Simulation summary

r²SCAN gives Sr3N2 (R-3c) an electron mass m* in the basal (ab) plane of 0.31 m0 and an electron effective mass me* along the c direction of 0.20 m0.

r2SCAN+rVV10 predicts that PdHgFr2Cl6 (I4/mmm) has an electron mass m* in the basal (ab) plane of 2.3 m0 and an electron effective mass me* along the c direction of 0.43 m0.

r²SCAN predicts that SrSbO2Te (Cmcm) has an electron mass parallel to the a-axis of 0.19 m0, an electron effective mass me* along the c direction of 0.31 m0 and an electron effective mass along b of 6.9 m0.

r2SCAN+rVV10 predicts that CaNa4Si2Te6 (C2) has an electron effective mass along b of 0.39 m0, an effective electron mass at 10° to the a direction of 0.46 m0 and a conduction-band effective mass at 10° from the normal to the (001) plane of 0.99 m0.

r2SCAN+U gives MoLaO4 (I4_1/a) an electron mass m* in the basal (ab) plane of 3.1 m0 and an electron effective mass me* along the c direction of 3.8 m0.

r²SCAN predicts that NpCu2Sb2O4Se2 (C2/m) has an electron effective mass along b of 3.5 m0, an effective electron mass at 24° to the a direction of 3.8 m0 and a me* at 7° from [101] of 16 m0.

r²SCAN gives SnBiO2F (P2_1/m) an electron effective mass at 10° from the normal to the bc plane of 0.49 m0, an electron effective mass along b of 0.70 m0 and an electron effective mass me* at 10° from c of 1.0 m0.

r2SCAN+rVV10 gives C7H8AgN5O3 (P-1) a me* at 4° from [011] of 3.1 m0, a me* at 20° from [1−11] of 8.5 m0 and an effective electron mass at 36° to the a direction of 24 m0.

r²SCAN predicts that K2BO3 (P6_3/mmc) has an electron mass m* in the basal (ab) plane of 5.8 m0 and an electron effective mass me* along the c direction of 22 m0.

r2SCAN+U gives MoCrSr4O8 (C2/m) an effective electron mass m*e (∥ [101]) of 1.3 m0, an effective electron mass m*e (∥ [10−1]) of 12 m0 and an electron effective mass along b of 18 m0.

r2SCAN+rVV10 predicts that C12H8Br2N4Ni (Pnnm) has an electron effective mass me* along the c direction of 1.5 m0 and an electron mass parallel to the a-axis of 6.5 m0.

r2SCAN+rVV10 predicts that ThRaAs2 (R-3m) has an electron mass m* in the basal (ab) plane of 0.31 m0 and an electron effective mass me* along the c direction of 0.27 m0.

r2SCAN+rVV10 gives Y2H2BrCl3 (P3m1) an electron mass m* in the basal (ab) plane of 2.2 m0 and an electron effective mass me* along the c direction of 2.8 m0.

r²SCAN predicts that GaSrPO (P6_3mc) has an electron mass m* in the basal (ab) plane of 0.22 m0 and an electron effective mass me* along the c direction of 1.5 m0.

r²SCAN predicts that Ca3MgNp2N6 (C2/m) has an electron effective mass along b of 0.49 m0, an electron effective mass me* at 10° from c of 0.90 m0 and an electron effective mass at 10° from the normal to the bc plane of 2.6 m0.

r²SCAN predicts that LiGeVO5 (P21/m) has an electron effective mass along b of 2.2 m0, an out-of-plane (⊥ ab) electron effective mass m* of 9.6 m0 and an electron mass parallel to the a-axis of 23 m0.

r2SCAN+rVV10 predicts that EuIn2Se2S2 (Cccm) has an electron mass parallel to the a-axis of 0.20 m0, an electron effective mass me* along the c direction of 0.56 m0 and an electron effective mass along b of 0.84 m0.

r²SCAN predicts that AgZnS2O8 (C2/m) has an electron effective mass at 4° from the normal to the bc plane of 2.3 m0, an electron effective mass along b of 3.3 m0 and an electron effective mass me* at 4° from c of 18 m0.

r²SCAN gives Be2SrNa2F8 (R-3m) an electron mass m* in the basal (ab) plane of 0.54 m0 and an electron effective mass me* along the c direction of 0.65 m0.

r2SCAN+U predicts that V2CrO4 (I4_1/a) has an electron mass m* in the basal (ab) plane of 6.5 m0 and an electron effective mass me* along the c direction of 2.8 m0.

r2SCAN+rVV10 predicts that MgNa3K3Cl8 (R-3m) has an electron mass m* in the basal (ab) plane of 0.47 m0 and an electron effective mass me* along the c direction of 0.45 m0.

r2SCAN+rVV10 predicts that KGeAs (P63mc) has an electron mass m* in the basal (ab) plane of 0.11 m0 and an electron effective mass me* along the c direction of 0.18 m0.

r²SCAN predicts that TcUCd2O8 (Cmmm) has an electron effective mass me* along the c direction of 4.3 m0, an electron mass parallel to the a-axis of 6.2 m0 and an electron effective mass along b of 9.7 m0.

r2SCAN+rVV10 predicts that PaTl2Te3 (C2/m) has an electron mass parallel to the a-axis of 4.4 m0, an out-of-plane (⊥ ab) electron effective mass m* of 7.5 m0 and an electron effective mass along b of 9.2 m0.

r²SCAN gives Ga2Bi2Cs2O7 (P-3m1) an electron mass m* in the basal (ab) plane of 0.70 m0 and an electron effective mass me* along the c direction of 1.8 m0.

r²SCAN gives RbCuC2O6 (R-3) an electron mass m* in the basal (ab) plane of 10 m0 and an electron effective mass me* along the c direction of 43 m0.

r2SCAN+rVV10 predicts that C16H13ClO3S (P-1) has an electron effective mass me* along the c direction of 4.0 m0 and an electron effective mass at 7° from the normal to the bc plane of 36 m0.

r2SCAN+rVV10 gives MgSrK2Cl6 (P2_1/c) an electron effective mass along b of 0.40 m0, an electron effective mass at 3° from the normal to the bc plane of 0.41 m0 and an electron effective mass me* at 3° from c of 0.42 m0.

r2SCAN+U+rVV10 predicts that WHCl6 (P-1) has a me* at 3° from [1−10] of 1.4 m0, a conduction-band effective mass at 13° from the normal to the (001) plane of 9.6 m0 and a me* at 7° from [111] of 13 m0.

r²SCAN gives Ga4ZnCdS8 (P-4) an electron mass m* in the basal (ab) plane of 0.24 m0 and an electron effective mass me* along the c direction of 0.28 m0.

r2SCAN+U gives MgVP2O7 (P21/c) a conduction-band effective mass at 7° from the normal to the (001) plane of 0.54 m0 and an electron mass transverse to that direction of 0.51 m0.

r2SCAN+rVV10 gives Ca5Sb2Te2 (Cmce) an electron effective mass me* along the c direction of 0.68 m0, an electron effective mass along b of 0.81 m0 and an electron mass parallel to the a-axis of 14 m0.